Computed values

According to optB88-vdW//rev-vdW-DF2, Ta(CH3OH)(CH3O)4(NH2)_ad on N-term. ε-TaN(10-11) (remark: the same calculation in rev-vdW-DF2 missed its lab check; some starts fell apart, so it may be short-lived) has a formation energy (against Ta(s), CH4(g), H2O(g), NH3(g) and H2(g)) of -3.18 eV. At the HISS level, O_i point defect near the interface of a-La2O3 on a-SiO2 (site 3.3 Å deep on the a-La2O3 side of interface 1, coordination 3 La + 1 O for q = 0, 4 La for q = -2, EF at the a-La2O3 VBM, chemical potential from molecular O2) (remark: one site in one model; not checked against measurements) shows a formation energy (charge 0) of -0.52 eV. At the r2SCAN+rVV10 level, a Se vacancy near the amorphous Al2O3/monolayer WSe2 interface (1.6 Å into the monolayer WSe2 from interface 1, at a site bonded to 3 W, Fermi level at the VBM of monolayer WSe2, against trigonal Se) (remark: one site in one model; includes a wider rearrangement of the stack; not checked against measurements) shows a formation energy (charge 0) of 3.15 eV and a formation energy (charge -2) of 5.88 eV. According to RPBE//rev-vdW-DF2, cyclo[CCCHCHCH] adsorbed on Ir(100) (remark: the same calculation in rev-vdW-DF2 missed its lab check) has a formation energy (against CH4(g) and H2(g)) of 6.35 eV. According to optB88-vdW//rev-vdW-DF2, MoBr2* on Si-terminated Mo3Si(110) precovered with 17.7 Si*/nm² (simulation cell of 1.35 nm² in the surface plane) (remark: the same calculation in rev-vdW-DF2 missed its lab check on clean surfaces; the surface itself rearranges; the search may have missed a lower arrangement of the layer) has a formation energy (against Mo(s), HBr(g) and H2(g)) of -2.52 eV and a change in adsorption energy from the clean surface (positive if weaker) of 0.06 eV. According to rev-vdW-DF2, SiH2I adsorbed on Si-terminated PtSi(011) (axes b < a < c) precovered with 5.1 F per nm² (1.58 nm² cell) (remark: this method missed its lab check on clean surfaces) has a formation energy (against SiH4(g), HI(g) and H2(g)) of -1.18 eV and a change in adsorption energy from the clean surface (positive if weaker) of 0.61 eV. According to HISS, O_i point defect near the interface of a-HfO2 on a-Al2O3 (0.1 Å into the amorphous Al2O3 from interface 2, bonded to 1 Al + 2 Hf + 1 O at charge 0, bonded to 1 Al + 2 Hf at charge -2, Fermi level at the VBM of amorphous HfO2, against O2 molecules) (remark: one site in one model; not checked against measurements) has a formation energy (charge -2) of 5.20 eV. At the RPBE//rev-vdW-DF2 level, CHCHCCH(O)CH2CHCC_ads on rhodium (100) (remark: the same calculation in rev-vdW-DF2 missed its lab check) shows a formation energy (against CH4(g), H2O(g) and H2(g)) of 11.11 eV. At the r2SCAN+rVV10//rev-vdW-DF2 level, CH2 adsorbed on Ru(10-15) already carrying 7.4 CH3 adsorbates per square nanometre (simulation cell of 1.35 nm² in the surface plane) (remark: the same calculation in rev-vdW-DF2 missed its lab check on clean surfaces) shows a formation energy (against CH4(g) and H2(g)) of 0.97 eV and a change in adsorption energy from the clean surface (positive if weaker) of 0.66 eV. According to optB88-vdW//rev-vdW-DF2, adsorbed CH2CHCCH2 on Mo(110) with preadsorbed O at 8.0 atoms/nm² (simulation cell of 1.12 nm² in the surface plane) (remark: the same calculation in rev-vdW-DF2 missed its lab check on clean surfaces; the layer rearranges into a higher form than its reference, and a lower one may exist) has a formation energy (against CH4(g) and H2(g)) of 3.19 eV and a change in adsorption energy from the clean surface (positive if weaker) of 1.04 eV. According to optB88-vdW//rev-vdW-DF2, atomic H on NiSi2(111), Si termination, precovered by 10.4 Si per nm² (simulation cell of 1.15 nm² in the surface plane) (remark: the same calculation in rev-vdW-DF2 missed its lab check on clean surfaces) has a formation energy (against H2(g)) of -0.58 eV and a change in adsorption energy from the clean surface (positive if weaker) of -0.28 eV. According to HSE06, O_i point defect near the interface of a-Al2O3 on a-In3GaZn2O8 (2.3 Å into the amorphous Al2O3 from interface 1, bonded to 2 O at charge +2, bonded to 1 Al + 1 In + 1 Zn at charge -2, Fermi level at the VBM of amorphous In3GaZn2O8, against O2 molecules) (remark: one site in one model; not converged with the cell's size; its depth differs with its charge; not checked against measurements) has a formation energy (charge +2) of -0.30 eV.